r²SCAN run on tetragonal Bi₂PdO₄ (space group P4/ncc) finished: mean atoms-in-molecules (AIM) charge on Bi = 1.87 e, mean atoms-in-molecules (AIM) charge on Pd = 0.86 e, mean atoms-in-molecules (AIM) charge on O = -1.15 e
r2SCAN+rVV10 run on tetragonal Ca₅In₄Sb₅ (space group P4nc) finished: mean atoms-in-molecules (AIM) charge on Ca = 1.41 e, mean atoms-in-molecules (AIM) charge on In = -0.08 e, mean atoms-in-molecules (AIM) charge on Sb = -1.35 e
r2SCAN+rVV10 run on triclinic CeCl₃·7H₂O (space group P-1) finished: mean atoms-in-molecules (AIM) charge on Ce = 2.29 e, mean atoms-in-molecules (AIM) charge on O = -1.25 e, mean atoms-in-molecules (AIM) charge on H = 0.62 e, mean atoms-in-molecules (AIM) charge on Cl = -0.75 e
r²SCAN run on orthorhombic YPdSi₂ (space group Pnma) finished: mean atoms-in-molecules (AIM) charge on Y = 1.68 e, mean atoms-in-molecules (AIM) charge on Pd = -0.85 e, mean atoms-in-molecules (AIM) charge on Si = -0.41 e
r²SCAN run on CoMn2S4 (space group Fd-3m) finished: mean atoms-in-molecules (AIM) charge on Co = 0.88 e, mean atoms-in-molecules (AIM) charge on Mn = 1.33 e, mean atoms-in-molecules (AIM) charge on S = -0.88 e
r2SCAN+U run on triclinic AgCo(SO₄)₂ (space group P-1) finished: mean atoms-in-molecules (AIM) charge on Ag = 0.82 e, mean atoms-in-molecules (AIM) charge on Co = 1.88 e, mean atoms-in-molecules (AIM) charge on S = 4.08 e, mean atoms-in-molecules (AIM) charge on O = -1.36 e
r²SCAN run on tetragonal SrLaSn₂ (space group P4/mmm) finished: mean atoms-in-molecules (AIM) charge on Sr = 1.29 e, mean atoms-in-molecules (AIM) charge on La = 1.25 e, mean atoms-in-molecules (AIM) charge on Sn = -1.27 e
r²SCAN run on La2Pd2SbP (space group P-6m2) finished: mean atoms-in-molecules (AIM) charge on La = 1.65 e, mean atoms-in-molecules (AIM) charge on Pd = -0.73 e, mean atoms-in-molecules (AIM) charge on Sb = -0.70 e, mean atoms-in-molecules (AIM) charge on P = -1.14 e
r2SCAN+U run on orthorhombic Li₂CoSi₂O₆ (space group Fdd2) finished: mean atoms-in-molecules (AIM) charge on Li = 0.90 e, mean atoms-in-molecules (AIM) charge on Co = 1.37 e, mean atoms-in-molecules (AIM) charge on Si = 3.32 e, mean atoms-in-molecules (AIM) charge on O = -1.63 e
r²SCAN run on cubic La₄RuCd (space group F-43m) finished: mean atoms-in-molecules (AIM) charge on La = 0.78 e, mean atoms-in-molecules (AIM) charge on Ru = -1.93 e, mean atoms-in-molecules (AIM) charge on Cd = -1.13 e
r2SCAN+U run on trigonal Mg₂Ti₄O₉ (space group P-3c1) finished: mean atoms-in-molecules (AIM) charge on Mg = 1.76 e, mean atoms-in-molecules (AIM) charge on Ti = 2.23 e, mean atoms-in-molecules (AIM) charge on O = -1.38 e
r²SCAN run on Sc6SiS5 (space group C2/m) finished: mean atoms-in-molecules (AIM) charge on Sc = 1.63 e, mean atoms-in-molecules (AIM) charge on Si = -2.00 e, mean atoms-in-molecules (AIM) charge on S = -1.56 e
r²SCAN run on orthorhombic Sc₅Re₈Si₁₂ (space group Amm2) finished: mean atoms-in-molecules (AIM) charge on Sc = 1.57 e, mean atoms-in-molecules (AIM) charge on Re = -0.82 e, mean atoms-in-molecules (AIM) charge on Si = -0.11 e
r²SCAN run on Ta3W (space group R-3m) finished: mean atoms-in-molecules (AIM) charge on Ta = 0.24 e, mean atoms-in-molecules (AIM) charge on W = -0.73 e
r²SCAN run on orthorhombic Ag₅Sb (space group Amm2) finished: mean atoms-in-molecules (AIM) charge on Ag = 0.00 e, mean atoms-in-molecules (AIM) charge on Sb = -0.01 e
r²SCAN run on monoclinic Zr₂Pt₂Ga (space group C2/c) finished: mean atoms-in-molecules (AIM) charge on Zr = 1.66 e, mean atoms-in-molecules (AIM) charge on Pt = -1.49 e, mean atoms-in-molecules (AIM) charge on Ga = -0.35 e
r²SCAN run on tetragonal Rh₂NbIn (space group I4/mmm) finished: mean atoms-in-molecules (AIM) charge on Rh = -0.85 e, mean atoms-in-molecules (AIM) charge on Nb = 1.31 e, mean atoms-in-molecules (AIM) charge on In = 0.39 e
r²SCAN run on rhombohedral Ba₇Al(BO₃)₆ (space group R-3) finished: mean atoms-in-molecules (AIM) charge on Ba = 1.63 e, mean atoms-in-molecules (AIM) charge on Al = 2.61 e, mean atoms-in-molecules (AIM) charge on B = 2.39 e, mean atoms-in-molecules (AIM) charge on O = -1.58 e
r²SCAN run on rhombohedral Ta₂Nb₅Ni₆ (space group R-3m) finished: mean atoms-in-molecules (AIM) charge on Ta = 0.61 e, mean atoms-in-molecules (AIM) charge on Nb = 0.65 e, mean atoms-in-molecules (AIM) charge on Ni = -0.75 e
r²SCAN run on orthorhombic HfZr₂FeCu₂Al₃ (space group Amm2) finished: mean atoms-in-molecules (AIM) charge on Hf = 1.42 e, mean atoms-in-molecules (AIM) charge on Zr = 1.43 e, mean atoms-in-molecules (AIM) charge on Fe = -2.89 e, mean atoms-in-molecules (AIM) charge on Cu = -2.16 e, mean atoms-in-molecules (AIM) charge on Al = 0.98 e
r²SCAN run on trigonal CaMgAu₂Al₂ (space group P-3m1) finished: mean atoms-in-molecules (AIM) charge on Ca = 1.44 e, mean atoms-in-molecules (AIM) charge on Mg = 1.60 e, mean atoms-in-molecules (AIM) charge on Au = -2.80 e, mean atoms-in-molecules (AIM) charge on Al = 1.28 e
r²SCAN run on triclinic ordered Ge₀.₄₃₇₅Si₀.₅₆₂₅ (space group P1) finished: mean atoms-in-molecules (AIM) charge on Ge = -0.21 e, mean atoms-in-molecules (AIM) charge on Si = 0.16 e
r2SCAN+rVV10 run on Tl2Hg3Te4 (space group C2/c) finished: mean atoms-in-molecules (AIM) charge on Tl = 0.46 e, mean atoms-in-molecules (AIM) charge on Hg = 0.12 e, mean atoms-in-molecules (AIM) charge on Te = -0.32 e
r²SCAN run on monoclinic Rb₄U₅O₁₆Cl₂ (space group P2₁/c) finished: mean atoms-in-molecules (AIM) charge on Rb = 0.89 e, mean atoms-in-molecules (AIM) charge on U = 3.01 e, mean atoms-in-molecules (AIM) charge on O = -1.07 e, mean atoms-in-molecules (AIM) charge on Cl = -0.72 e
r²SCAN run on tetragonal CaPd₄Pt₂ (space group I4/mmm) finished: mean atoms-in-molecules (AIM) charge on Ca = 1.42 e, mean atoms-in-molecules (AIM) charge on Pd = -0.19 e, mean atoms-in-molecules (AIM) charge on Pt = -0.33 e
r²SCAN run on orthorhombic Hf₄ZnGa₃ (space group Pmm2) finished: mean atoms-in-molecules (AIM) charge on Hf = 1.38 e, mean atoms-in-molecules (AIM) charge on Zn = -1.31 e, mean atoms-in-molecules (AIM) charge on Ga = -1.40 e
r²SCAN run on YbBiO4 (space group P2/c) finished: mean atoms-in-molecules (AIM) charge on Yb = 2.23 e, mean atoms-in-molecules (AIM) charge on Bi = 2.55 e, mean atoms-in-molecules (AIM) charge on O = -1.19 e
r²SCAN run on rhombohedral Sc₄AgZn₃ (space group R-3m) finished: mean atoms-in-molecules (AIM) charge on Sc = 1.48 e, mean atoms-in-molecules (AIM) charge on Ag = -1.64 e, mean atoms-in-molecules (AIM) charge on Zn = -1.42 e
r2SCAN+rVV10 run on Hf2SbSe2 (space group R-3m) finished: mean atoms-in-molecules (AIM) charge on Hf = 1.82 e, mean atoms-in-molecules (AIM) charge on Sb = -1.51 e, mean atoms-in-molecules (AIM) charge on Se = -1.06 e
r²SCAN run on monoclinic La₄Mg₇Si₆ (space group C2/m) finished: mean atoms-in-molecules (AIM) charge on La = 1.37 e, mean atoms-in-molecules (AIM) charge on Mg = 1.48 e, mean atoms-in-molecules (AIM) charge on Si = -2.64 e
r2SCAN+rVV10 run on monoclinic K₂EuP₂S₇ (space group C2) finished: mean atoms-in-molecules (AIM) charge on K = 0.85 e, mean atoms-in-molecules (AIM) charge on Eu = 1.77 e, mean atoms-in-molecules (AIM) charge on P = 1.56 e, mean atoms-in-molecules (AIM) charge on S = -0.94 e
r²SCAN run on Sc3TiIr4 (space group P4/mmm) finished: mean atoms-in-molecules (AIM) charge on Sc = 1.62 e, mean atoms-in-molecules (AIM) charge on Ti = 1.61 e, mean atoms-in-molecules (AIM) charge on Ir = -1.62 e